Calculated properties

| Crystal | Case | Functional | Remark | Result |
|---|---|---|---|---|
| gaseous Co(CO)3(NO) | name: tricarbonyl(nitrosyl)cobalt | CCSD(T)//ωB97X-D3(BJ) | not checked against measurements; spin-contaminated | E(neutral) − E(anion) with both at the neutral equilibrium geometry 0.80 eV |
| gaseous CoCp(CO)(N2) | name: carbonyl(cyclopentadienyl)(dinitrogen)cobalt | r2SCAN-D4//ωB97X-D3(BJ) | not checked against measurements; the double hybrid and the other functionals disagree; a ground state's spin is unsure; this method's vertical and adiabatic electronic energies are in an impossible order, so at least one is poor | E(neutral) − E(anion) with both at the neutral equilibrium geometry 0.33 eV |
| gaseous Cr(CO)4(NH3) | name: amminetetracarbonylchromium | r2SCAN-D4//ωB97X-D3(BJ) | not checked against measurements | E(neutral) − E(anion) with both at the neutral equilibrium geometry 1.10 eV; adiabatic electron affinity (AEA) 1.40 eV; VDE of the anion 1.64 eV |